With r²SCAN, we obtain for a Ga atom (with a share of the trapped electrons; neighbours O at 1.86, 1.90 and 1.94 Å; nearest metal Ga at 2.46 Å; 5.19 Å from the defect) at an O vacancy holding one H (charge -1; as H on metal; the missing O was bonded to 2 In and 2 Zn; nearest metals In at 2.0 Å, Zn at 2.0 Å, In at 2.5 Å, Zn at 2.8 Å and Ga at 3.6 Å) in amorphous InGaZnO4 (a-InGaZnO4) (remark: such values missed their lab check; a learned potential made the glass; it may ionize in a larger cell; metals trap two of the electrons, and in HSE06 such forms are almost never as stable as charge +1) a quadrupole interaction constant C_Q of the ⁷¹Ga nucleus of -18.2 MHz and an electric-field-gradient (EFG) asymmetry η of 0.64.